First-principles data

Crystal	Symmetry	Method	Result
monoclinic Ti4VS8	C2/m, No. 12	r²SCAN	plasma frequency 2.27 eV; rms Fermi velocity 3.00 ×10⁵ m/s; resistivity times mean free path 29.3 ×10⁻¹⁶ Ω m²; lowest plasma frequency 0.73 eV; highest plasma frequency 2.86 eV; resistivity times mean free path along best axis 18.4 ×10⁻¹⁶ Ω m²
tetragonal NiPtIn4	P4/mmm, No. 123	r²SCAN	plasma frequency 7.09 eV; rms Fermi velocity 10.1 ×10⁵ m/s; resistivity times mean free path 10.1 ×10⁻¹⁶ Ω m²; lowest plasma frequency 6.71 eV; highest plasma frequency 7.27 eV; resistivity times mean free path along best axis 9.57 ×10⁻¹⁶ Ω m²
rhombohedral Y8CN3	R-3m, No. 166	r2SCAN+rVV10	plasma frequency 1.90 eV; rms Fermi velocity 2.45 ×10⁵ m/s; resistivity times mean free path 36.2 ×10⁻¹⁶ Ω m²; lowest plasma frequency 0.53 eV; highest plasma frequency 2.30 eV; resistivity times mean free path along best axis 24.9 ×10⁻¹⁶ Ω m²
cubic Ca6Bi2NS	Fm-3m, No. 225	r2SCAN+rVV10	plasma frequency 2.68 eV; rms Fermi velocity 4.63 ×10⁵ m/s; resistivity times mean free path 32.8 ×10⁻¹⁶ Ω m²
tetragonal HfRuIr6	P4/mmm, No. 123	r²SCAN	plasma frequency 5.56 eV; rms Fermi velocity 4.79 ×10⁵ m/s; resistivity times mean free path 8.13 ×10⁻¹⁶ Ω m²; lowest plasma frequency 5.53 eV; highest plasma frequency 5.57 eV; resistivity times mean free path along best axis 8.05 ×10⁻¹⁶ Ω m²
rhombohedral Tl2FeHfO6	R3, No. 146	r2SCAN+U	plasma frequency 0.81 eV; rms Fermi velocity 1.55 ×10⁵ m/s; resistivity times mean free path 169 ×10⁻¹⁶ Ω m²; lowest plasma frequency 0.74 eV; highest plasma frequency 0.94 eV; resistivity times mean free path along best axis 158 ×10⁻¹⁶ Ω m²
monoclinic Fe3Pt4Cu2	C2/m, No. 12	r²SCAN	plasma frequency 4.81 eV; rms Fermi velocity 5.55 ×10⁵ m/s; resistivity times mean free path 15.1 ×10⁻¹⁶ Ω m²; lowest plasma frequency 4.52 eV; highest plasma frequency 5.15 eV; resistivity times mean free path along best axis 13.6 ×10⁻¹⁶ Ω m²
rhombohedral La3Cu2Zn7	R-3m, No. 166	r²SCAN	plasma frequency 3.76 eV; rms Fermi velocity 4.24 ×10⁵ m/s; resistivity times mean free path 15.6 ×10⁻¹⁶ Ω m²; lowest plasma frequency 3.67 eV; highest plasma frequency 3.94 eV; resistivity times mean free path along best axis 14.6 ×10⁻¹⁶ Ω m²
tetragonal Y2NiIr3Ge4	P-4m2, No. 115	r²SCAN	plasma frequency 4.04 eV; rms Fermi velocity 4.93 ×10⁵ m/s; resistivity times mean free path 15.9 ×10⁻¹⁶ Ω m²; lowest plasma frequency 2.23 eV; highest plasma frequency 4.69 eV; resistivity times mean free path along best axis 11.9 ×10⁻¹⁶ Ω m²
tetragonal Sc2AuGa2	P4/mbm, No. 127	r²SCAN	plasma frequency 3.21 eV; rms Fermi velocity 3.83 ×10⁵ m/s; resistivity times mean free path 19.2 ×10⁻¹⁶ Ω m²; lowest plasma frequency 2.93 eV; highest plasma frequency 3.70 eV; resistivity times mean free path along best axis 14.0 ×10⁻¹⁶ Ω m²
tetragonal Sr3Ag2	P4/mbm, No. 127	r²SCAN	plasma frequency 2.57 eV; rms Fermi velocity 3.34 ×10⁵ m/s; resistivity times mean free path 27.9 ×10⁻¹⁶ Ω m²; lowest plasma frequency 2.46 eV; highest plasma frequency 2.77 eV; resistivity times mean free path along best axis 26.8 ×10⁻¹⁶ Ω m²
LaZn2Al6	P4/mmm	r²SCAN	plasma frequency 5.77 eV; rms Fermi velocity 6.56 ×10⁵ m/s; resistivity times mean free path 11.0 ×10⁻¹⁶ Ω m²; lowest plasma frequency 4.19 eV; highest plasma frequency 6.41 eV; resistivity times mean free path along best axis 9.15 ×10⁻¹⁶ Ω m²
tetragonal Mg2Pd6Au	P42/mnm, No. 136	r²SCAN	plasma frequency 3.57 eV; rms Fermi velocity 4.08 ×10⁵ m/s; resistivity times mean free path 20.2 ×10⁻¹⁶ Ω m²; lowest plasma frequency 2.61 eV; highest plasma frequency 3.97 eV; resistivity times mean free path along best axis 17.3 ×10⁻¹⁶ Ω m²
orthorhombic Y6Ni2Rh	Immm, No. 71	r²SCAN	plasma frequency 1.67 eV; rms Fermi velocity 1.77 ×10⁵ m/s; resistivity times mean free path 34.8 ×10⁻¹⁶ Ω m²; lowest plasma frequency 1.43 eV; highest plasma frequency 1.81 eV; resistivity times mean free path along best axis 28.8 ×10⁻¹⁶ Ω m²
hexagonal BaAu2Ga3	P6/mmm, No. 191	r²SCAN	plasma frequency 6.15 eV; rms Fermi velocity 9.24 ×10⁵ m/s; resistivity times mean free path 12.5 ×10⁻¹⁶ Ω m²; lowest plasma frequency 5.93 eV; highest plasma frequency 6.57 eV; resistivity times mean free path along best axis 11.8 ×10⁻¹⁶ Ω m²
tetragonal HfZr2NbN	P4/mmm, No. 123	r²SCAN	plasma frequency 4.63 eV; rms Fermi velocity 5.10 ×10⁵ m/s; resistivity times mean free path 11.8 ×10⁻¹⁶ Ω m²; lowest plasma frequency 4.58 eV; highest plasma frequency 4.74 eV; resistivity times mean free path along best axis 11.3 ×10⁻¹⁶ Ω m²